DFT results

Calculations on a (10-10)-oriented surface of AgGa3Al [#186] (5.1 Å thick film) with DFT (r2SCAN) (remark: doubtful: it includes the strain energy of another functional's geometry) yield an E_surf of 0.57 J m-2. Calculations on a (100)-oriented surface of ZrCuSiP [#129] (3.6 Å thick film) with DFT (r2SCAN) yield a density of states N(E) averaged over approximately EF ± 0.2 eV of 0.349 states/eV per atom. With DFT (r2SCAN), we obtain for MoNiGe [#62] an E_f of -0.19 eV/atom. With PBEsol+D3(BJ), we obtain for K2Rb3AuO2Te [#25] an E_f of -1.09 eV/atom. With MACE-MPA-0 (machine-learned potential), we obtain for PdAg4Sn [#12] a wavenumber of the lowest-lying optical phonon at the Brillouin zone centre (negative if imaginary) of 61.67 cm-1. Calculations on a (101)-oriented surface of Ba4CaF10 [#87] (10.2 Å thick film) with DFT (LDA) yield a calculated direct band gap of 5.832 eV. With hybrid DFT (HSE06), we obtain for MnGeTe3 [R-3] (remark: doubtful: it includes the strain energy of another functional's geometry) an E_f of -0.28 eV/atom. With BEEF-vdW, we obtain for As substituting for Ge in Ti2PtNiGe2 [P-4m2] (1 in 8) (remark: doubtful: it includes the strain energy of another functional's geometry) a substitution energy of 0.20 eV. Calculations on a (100)-oriented slab of RuIr2Co (approximately 8 Å in thickness, {110}-oriented with respect to the parent tetragonal axes) with DFT (PBEsol) (remark: doubtful) yield a unit-cell parameter a of 3.725 Å, a lattice parameter b of 7.463 Å, a ⟨dNN⟩ of 2.538 Å and a vertical height h between the lowest and highest atoms of 5.484 Å. With MS0, we obtain for a Na_Zr center in ZrPd3Ge2 [#26] (1/4 substitution) (remark: doubtful: it includes the strain energy of another functional's geometry) a substitution energy of 1.73 eV. With r2SCAN+D3(BJ), we obtain for a Ba_La⁰ center in BaLaAgS3 [#12] (36 atoms/cell) a calculated largest energy gap near the Fermi level of 1.434 eV and a calculated energy gap between occupied and unoccupied states of 0.000 eV. Calculations on a neutral Ca vacancy in CaPb3 [Pm-3m] (32-atom cell) with vdW-DF2 (remark: doubtful) yield a density of states N(E) averaged over approximately EF ± 0.4 eV of 0.537 states/eV per atom. With hybrid DFT (HSE06), we obtain for a Ti_Si⁰ center in TaTi2C2Si [#164] (relative to the pure elements, supercell of 48 atoms) (remark: doubtful: it includes the strain energy of another functional's geometry) an E_form of 1.46 eV. With DFT (r2SCAN), we obtain for a Ni_Al center (site 1 of 3) in AgAl5 [#164] (1/20 substitution) a unit-cell parameter a of 2.885 Å, a lattice parameter c of 13.18 Å, a mean distance between the dopant and its 12 nearest neighbours of 2.778 Å and a per-atom volume change ΔV/V0 of -1.969 %. Calculations on a neutral I interstitial in RuI3 [P63/mcm] (24-atom cell, I-rich) with HSE06+D3(BJ) (remark: doubtful: it includes the strain energy of another functional's geometry) yield an E_form of 0.09 eV. With hybrid DFT (HSE06), we obtain for potassium hexafluoroarsenate (KAsF6) [#12] a calculated direct band gap of 8.359 eV. Calculations on a (10-10)-oriented surface of Ca3NiIn3Ge2 [#189] (6.3 Å thick film) with hybrid DFT (HSE06) yield a density of states N(E) averaged over approximately EF ± 0.2 eV of 0.651 states/eV per atom. With MS0, we obtain for a neutral H interstitial in Cs3H2Br [P-3m1] (24-atom cell) a calculated largest energy gap near the Fermi level of 2.311 eV and a calculated energy gap between occupied and unoccupied states of 0.951 eV. Calculations on a N_O center (next to 2 Ge and 1 Hf) in HfSnGe2O8 [#65] (1/32 substitution) with BEEF-vdW yield a net magnetic moment of the simulation cell (spin only) of 0.999 μB and a maximum atom-resolved spin moment of 0.596 μB. With MACE-MPA-0 (machine-learned potential), we obtain for Rh2CoAl [P3m1] (remark: without LO-TO splitting) a top zone-centre optical mode of 323 cm-1. With optB88-vdW, we obtain for a Mo_Sc center in B1 scandium mononitride (1/16 substitution) (remark: doubtful: it includes the strain energy of another functional's geometry) a substitution energy of 3.14 eV. Calculations on an In_i⁰ center in InCdTiCl6 [#149] (relative to the pure elements, supercell of 27 atoms) with DFT (PBEsol) yield an E_form of 0.89 eV. Calculations on a Ru_Co center (site 1 of 3) in La2Co5B4 [#69] (1/15 substitution) with MS-PBEl yield a density of states N(E) averaged over approximately EF ± 0.4 eV of 0.358 states/eV per atom. With DFT (r2SCAN), we obtain for the (11-20) surface of IrNiSi4 [R-3m] (3.9 Å film) an E_surf of 1.46 J m-2.